## cubic BaCaRuAlO6 [F-43m]
MACE-MPA-0 (machine-learned potential) results
remark: not the ground state
ΔH_f: -2.37 eV atom⁻¹

## monoclinic SrScAu2Zn2 [C2/m]
HSE06 results
density of states within about 0.4 eV of the Fermi energy: 0.603 states/eV per atom

## orthorhombic UScS3 [Cmcm], Sb(S) (site 1 of 2), 5.56% Sb doping
PBEsol results
density of states within about 0.4 eV of the Fermi energy: 1.303 states/eV per atom
spin polarization ratio near the Fermi energy: 80.21 %
net μ_spin per cell: 13.98 Bohr magnetons
maximum spin magnetic moment on a single atom: 2.019 Bohr magnetons

## Sc3RhGaAl2Sn2 [Amm2], (010) surface, 12.0 Å film
PBEsol results
surface energy: 1.18 J m-2

## rhombohedral Si7CGe6 [R3], B(Si) (site 2 of 3), sublattice concentration 1/14
LDA results
remark: doubtful: it includes the strain energy of another functional's geometry
ΔE_sub: 1.10 eV

## tetragonal La2Pd4As3P [P-4m2]
r²SCAN+SOC results
density of states within about 0.4 eV of the Fermi energy: 0.358 states/eV per atom

## tetragonal Ca2Au4Ga3Sn [P-4m2], V(Au)^× (site 2 of 3), 30-site supercell, all Δμ = 0 relative to the elemental phases
r²SCAN+SOC results
energy of formation: 1.06 eV

## InGa2BAs4 [Cm], (010) surface, 9.8 Å film
HSE06 results
VBM depth below vacuum: 5.29 eV

## trigonal InSiO3 [P-31m], (11-20) face, 7.1 Å thick
HSE06 results
calculated electronic band gap: 3.75 eV

## tetragonal Fr4TeO5 [I4], Ta(Te), sublattice concentration 1/4
HSE06 results
net μ_spin per cell: 1 Bohr magnetons

## trigonal Mg3Pd4In2 [P-3m1], Sn(In), sublattice concentration 1/8
rMS-RPBEl results
density of states within about 0.4 eV of the Fermi energy: 0.367 states/eV per atom

## monoclinic La4Al3InSe8 [Cm]
HSE06 results
calculated electronic band gap: 0.63 eV